Calculated properties

Nb3Ni2 [I4/mmm] / rev-vdW-DF2 (remark: doubtful: it includes the strain energy of another functional's geometry) / formation energy -0.12 eV per atom
LaMnAl3 [Pm-3m] / PET-OMat-S (machine-learned potential) / volume 19.8 Å³ per atom
Ti3Hf2C2N3 [R-3m], Sn_Hf center, 1 of 8 replaced / r2SCAN+SOC / substitution energy 6.35 eV
LaFe2AlO6(100) [Imm2], 8.4 Å thin film / r2SCAN / electron affinity 5.22 eV
ordered GaTe0.25S0.75 [Cm] / r2SCAN+D3(BJ) (remark: doubtful) / electron effective mass 0.22 electron masses
InGaZnO4 [R3m], Rh substituting for Ga, 1 in 4 / r2SCAN / lattice constant a 3.341 Å / lattice constant c 25.71 Å / mean distance from the doped site to its 5 nearest neighbours 2.025 Å / change in volume per atom 1.618 %
Fe7Ni [I4/mmm], Au substituting for Fe (site 2 of 3), 1 in 28 / PBEsol / density of states within about 0.4 eV of the Fermi level 1.060 states/eV per atom / spin polarisation near the Fermi level -19.21 % / net spin moment of the cell 69.16 μB / largest spin moment on one atom 2.603 μB
Zn7S4Se3 [Cm], neutral S_i center, relative to the pure elements, supercell of 28 atoms / LDA (remark: doubtful: it includes the strain energy of another functional's geometry) / formation energy 1.22 eV
Ca2PbBr6, neutral Pb_Ca center in a sheet, 27-site supercell / LDA / electron affinity 3.90 eV
W2P3 [C2/m] / r2SCAN+D3(BJ)-ATM+SOC / density of states within about 0.2 eV of the Fermi level 0.309 states/eV per atom
Rb4PbBr6 [R-3c] / DD-RSH-CAM / calculated widest gap near the Fermi level 6.291 eV / calculated gap between filled and empty levels 6.291 eV
Y3AsS2 [P-3m1], (11-20) surface, 3.9 Å film / HSE12 / calculated band gap 0.00 eV
KLiZnO2(100) [C2/m], 9.3 Å thin film / HISS / ionization energy 4.25 eV
FeCoNi2 [Pm] / r2SCAN / volume 10.9 Å³ per atom
MgPd3Au3 [P63/m] / PET-OMat-S (machine-learned potential) / bulk modulus 129 GPa
CaSn2S3(110) [I4/mmm], 11.4 Å thin film / optB88-vdW / electron affinity 2.99 eV
Ca2PtPd [Fm-3m] / optB88-vdW / density of states within about 0.2 eV of the Fermi level 0.241 states/eV per atom / mean Fermi velocity 5.244 10⁵ m/s
CsTlTeSe2 [C2/m] / MS1 (remark: doubtful: it includes the strain energy of another functional's geometry) / formation energy -0.58 eV per atom
ordered Ta0.0625Nb0.9375 [Cmmm], neutral Ta_Nb center (site 2 of 7), 32-site supercell / HSE06 / density of states within about 0.4 eV of the Fermi level 1.209 states/eV per atom
Ag2HgSiS3Te(010) [Cm], 11.9 Å thin film / HSEsol / ionization energy 6.29 eV
monoclinic Ba2TiO4, Ga_Ti center, 1 of 4 replaced / DD-PBE0 (remark: doubtful) / calculated widest gap near the Fermi level 3.271 eV
La2Zn3Al6(10-10) [P-62m], 6.7 Å thin film / HSE06 / work function 3.69 eV
YHOSe(010) [P21/m], 11.8 Å thin film / SevenNet-0 (machine-learned potential) / surface energy 0.56 J/m²
Co2Pd9Au [P4/mmm], Ni substituting for Co, 1 in 8 / r2SCAN (remark: doubtful: it includes the strain energy of another functional's geometry) / substitution energy 0.19 eV
CsClF2 [C2/m] / PBEsol+D3 / electron effective mass 1.48 electron masses
Nb2Si3C5 [P3m1], N_C center (site 3 of 5), 1 of 20 replaced / rev-vdW-DF2 (remark: doubtful: it includes the strain energy of another functional's geometry) / substitution energy -2.10 eV
Pt2PdTe6 [P-31m] / r2SCAN+D3(BJ) / density of states within about 0.4 eV of the Fermi level 0.363 states/eV per atom
FeSi-type RuSi [P213] / MACE-MPA-0 (machine-learned potential) / volume 13.2 Å³ per atom
AuIn2SnBi [P3m1], (11-20) surface, 4.5 Å film / LDA (remark: doubtful) / density of states within about 0.2 eV of the Fermi level 0.445 states/eV per atom
ZrTaIr2 [P4/mmm], neutral Zr_Ta center, 32-site supercell / r2SCAN / density of states within about 0.4 eV of the Fermi level 0.682 states/eV per atom
Ir3Cu [C2/m], neutral Cu vacancy, 36-atom cell / PBEsol / density of states within about 0.4 eV of the Fermi level 0.942 states/eV per atom
Y3Co2Ni [P4/mmm], (110) surface, 7.0 Å film / PBEsol / density of states within about 0.2 eV of the Fermi level 1.004 states/eV per atom / spin polarisation near the Fermi level -36.17 % / largest spin moment on one atom 0.479 μB